First-principles data

## cubic BAs (F-43m), Cu on B's site, net spin 1 μB at charge -1 and 0 μB at charge -2
HSE06 results
remark: such energies were too low in their lab check
E_em for electron capture at q = -1 (vertical, if radiative): 0.72 eV
E_opt (vertical), electron photoionization to the conduction band from charge -2: 0.94 eV
vertical optical emission energy, defect to valence band, charge -2 before capture: 0.88 eV
optical ionization energy (vertical) for hole detrapping from charge -1: 1.10 eV

## monoclinic indium gallium zinc oxide (InGaZnO₄) (P2/m), Zn-Sn pair (Zn_Ga–Sn_Ga), with its cations ordered, net spin 1 μB at charge +1 and 0 μB at charge 0
HISS results
remark: such values missed their lab check
E_em for electron capture at q = +1 (vertical, if radiative): 1.94 eV
optical ionization energy (vertical) for hole detrapping from charge +1: 2.11 eV

## wurtzite GaN (P6₃mc), vacancy-In pair (V_Ga–In_Ga), net spin 1 μB at charge -2 and 0 μB at charge -3
HISS results
remark: such values missed their lab check
E_em for electron capture at q = -2 (vertical, if radiative): 0.68 eV
E_opt (vertical), electron photoionization to the conduction band from charge -3: 2.04 eV
vertical optical emission energy, defect to valence band, charge -3 before capture: 2.02 eV
optical ionization energy (vertical) for hole detrapping from charge -2: 3.38 eV

## cubic diamond (C), H-As pair (Hᵢ–As_C), net spin 1 μB at charge +1 and 0 μB at charge 0, in a metastable form at charge 0
HSE06 results
remark: the pair isn't bound at some charges; such energies were too low in their lab check
E_em for electron capture at q = +1 (vertical, if radiative): 2.30 eV
E_opt (vertical), electron photoionization to the conduction band from charge 0: 2.78 eV
vertical optical emission energy, defect to valence band, charge 0 before capture: 2.52 eV
optical ionization energy (vertical) for hole detrapping from charge +1: 2.99 eV

## c-Si, Sb-Sb pair (Sb_Si–Sb_Si), net spin 0 μB at charge +2 and 1 μB at charge +1
HISS results
remark: the pair isn't bound at some charges; depends on the cell's size; such values missed their lab check
E_em for electron capture at q = +2 (vertical, if radiative): 0.24 eV
E_opt (vertical), electron photoionization to the conduction band from charge +1: 0.26 eV
vertical optical emission energy, defect to valence band, charge +1 before capture: 1.15 eV
optical ionization energy (vertical) for hole detrapping from charge +2: 1.18 eV

## B4 ZnO, Ir on the Zn site, net spin 1 μB at charge +2 and 2 μB at charge +1
HISS results
remark: such values missed their lab check
E_em for electron capture at q = +2 (vertical, if radiative): 0.44 eV
E_opt (vertical), electron photoionization to the conduction band from charge +1: 2.79 eV
vertical optical emission energy, defect to valence band, charge +1 before capture: 0.67 eV
optical ionization energy (vertical) for hole detrapping from charge +2: 3.02 eV

## HfZrO4 (Pc), Si on Hf's site, net spin 1 μB at charge +1 and 0 μB at charge 0
HSE06 results
remark: it has rearranged away from the named sites; such energies were too low in their lab check
E_em for electron capture at q = +1 (vertical, if radiative): 2.98 eV

## wurtzite AlN (P6₃mc), Os on the Al site, net spin 2 μB at charge -1 and 3 μB at charge -2
HISS results
remark: such values missed their lab check
E_em for electron capture at q = -1 (vertical, if radiative): 0.14 eV
optical ionization energy (vertical) for hole detrapping from charge -1: 6.48 eV

## β-Si₃N₄, Ge-C pair (Ge_Si–C_Si), net spin 1 μB at charge +1 and 0 μB at charge 0, in a metastable form at charge 0
DD-r2SCAN results
remark: such values missed their lab check
E_em for electron capture at q = +1 (vertical, if radiative): 4.12 eV
optical ionization energy (vertical) for hole detrapping from charge +1: 2.83 eV

## β-Ga₂O₃ (C2/m), vacancy-F pair (V_Ga–F_O), on the Ga site with 4 O neighbours at a mean 1.84 Å and the O site with 3 Ga neighbours at a mean 1.91 Å, net spin 1 μB at charge -1 and 0 μB at charge -2, in a metastable form at charge -2
HISS results
remark: the host also self-traps holes; such values missed their lab check
vertical optical emission energy, defect to valence band, charge -2 before capture: 1.51 eV
optical ionization energy (vertical) for hole detrapping from charge -1: 4.34 eV

## θ-Al2O3 (C2/m), vacancy of Al, on the Al site with 4 O neighbours at a mean 1.77 Å, net spin 2 μB at charge -1 and 1 μB at charge -2, in a metastable form at charge -1
HISS results
remark: such values missed their lab check
E_em for electron capture at q = -1 (vertical, if radiative): 3.95 eV
E_opt (vertical), electron photoionization to the conduction band from charge -2: 7.24 eV
vertical optical emission energy, defect to valence band, charge -2 before capture: 0.60 eV
optical ionization energy (vertical) for hole detrapping from charge -1: 3.88 eV

## 4H-SiC, vacancy-Sc pair (V_Si–Sc_Si), on the quasi-cubic site of Si and the quasi-cubic site of Si, net spin 1 μB at charge 0 and 2 μB at charge -1
r2SCAN results
remark: the same atoms are lower as another defect; the spin is unsure; may be a broken-symmetry spin state; such energies were too low in their lab check
E_em for electron capture at q = 0 (vertical, if radiative): 1.45 eV
E_opt (vertical), electron photoionization to the conduction band from charge -1: 2.21 eV
vertical optical emission energy, defect to valence band, charge -1 before capture: 0.40 eV
optical ionization energy (vertical) for hole detrapping from charge 0: 1.16 eV

## monoclinic HfO₂ (P2₁/c), N-Ti pair (Nᵢ–Ti_Hf), net spin 1 μB at charge 0 and 0 μB at charge -1
HISS results
remark: one charge is never the lowest (negative U); such values missed their lab check
E_em for electron capture at q = 0 (vertical, if radiative): 1.79 eV
E_opt (vertical), electron photoionization to the conduction band from charge -1: 5.04 eV

## quartz (SiO₂) (P3₂21), vacancy-F pair (V_O–F_O), net spin 1 μB at charge +2 and 0 μB at charge +1, in a metastable form at charge +2
HISS results
remark: one charge is never the lowest (negative U); the pair isn't bound at some charges; such values missed their lab check
E_em for electron capture at q = +2 (vertical, if radiative): 5.21 eV
optical ionization energy (vertical) for hole detrapping from charge +2: 3.76 eV

## ZB GaAs, Rh at an interstitial site, net spin 2 μB at charge +1 and 1 μB at charge 0
HSE06 results
remark: such energies were too low in their lab check
E_em for electron capture at q = +1 (vertical, if radiative): 0.43 eV
E_opt (vertical), electron photoionization to the conduction band from charge 0: 0.80 eV
vertical optical emission energy, defect to valence band, charge 0 before capture: 0.55 eV
optical ionization energy (vertical) for hole detrapping from charge +1: 0.92 eV

## bixbyite In₂O₃ (Ia-3), Te on the O site, net spin 0 μB at charge +2 and 1 μB at charge +1
DD-r2SCAN results
remark: one charge is never the lowest (negative U); the host also self-traps holes; such values missed their lab check
vertical optical emission energy, defect to valence band, charge +1 before capture: 1.41 eV

## zinc-blende InP, Ti on the In site, net spin 0 μB at charge +1 and 1 μB at charge 0
HISS results
remark: such values missed their lab check
E_em for electron capture at q = +1 (vertical, if radiative): 1.11 eV
E_opt (vertical), electron photoionization to the conduction band from charge 0: 1.61 eV
vertical optical emission energy, defect to valence band, charge 0 before capture: 0.12 eV
optical ionization energy (vertical) for hole detrapping from charge +1: 0.62 eV

## tetragonal SrTiO3 (I4/mcm), Ni on Ti's site, net spin 1 μB at charge -1 and 2 μB at charge -2
HISS results
remark: one charge is never the lowest (negative U); a lower electronic state was found; depends on the cell's size; may include a distortion of the host itself; such values missed their lab check
E_em for electron capture at q = -1 (vertical, if radiative): 1.55 eV
optical ionization energy (vertical) for hole detrapping from charge -1: 2.50 eV

## diamond-cubic Ge (Fd-3m), In-Al pair (In_Ge–Al_Ge), net spin 1 μB at charge -1 and 0 μB at charge -2
DD-r2SCAN results
remark: the pair isn't bound at some charges; such values missed their lab check
E_em for electron capture at q = -1 (vertical, if radiative): 0.14 eV
E_opt (vertical), electron photoionization to the conduction band from charge -2: 0.40 eV
vertical optical emission energy, defect to valence band, charge -2 before capture: 0.30 eV
optical ionization energy (vertical) for hole detrapping from charge -1: 0.56 eV

## rutile TiO₂ (P4₂/mnm), Re on the Ti site, net spin 0 μB at charge +3 and 1 μB at charge +2
HISS results
remark: depends on the cell's size; the host also self-traps holes; such values missed their lab check
vertical optical emission energy, defect to valence band, charge +2 before capture: 0.98 eV
optical ionization energy (vertical) for hole detrapping from charge +3: 3.16 eV

## rutile SnO2 (P42/mnm), N on O's site, net spin 2 μB at charge +3 and 1 μB at charge +2
HISS results
remark: it has rearranged away from the named sites; one charge is never the lowest (negative U); such values missed their lab check
E_em for electron capture at q = +3 (vertical, if radiative): 0.92 eV
optical ionization energy (vertical) for hole detrapping from charge +3: 3.13 eV

## fluorite CaF₂, O on the F site, net spin 1 μB at charge +2 and 0 μB at charge +1
HSE06 results
remark: such energies were too low in their lab check
E_em for electron capture at q = +2 (vertical, if radiative): 5.97 eV
optical ionization energy (vertical) for hole detrapping from charge +2: 3.47 eV

## A-La₂O₃, Co on the La site, net spin 3 μB at charge -1 and 2 μB at charge -2, in a metastable form at charge -1
HSE06 results
remark: it has rearranged away from the named sites; the host also self-traps holes; such energies were too low in their lab check
vertical optical emission energy, defect to valence band, charge -2 before capture: 2.46 eV
optical ionization energy (vertical) for hole detrapping from charge -1: 4.74 eV

## monoclinic ZrO₂ (P2₁/c), Zr interstitial, net spin 0 μB at charge +4 and 1 μB at charge +3
HISS results
remark: an unsure charge correction; the host also self-traps holes; such values missed their lab check
vertical optical emission energy, defect to valence band, charge +3 before capture: 2.61 eV
optical ionization energy (vertical) for hole detrapping from charge +4: 4.43 eV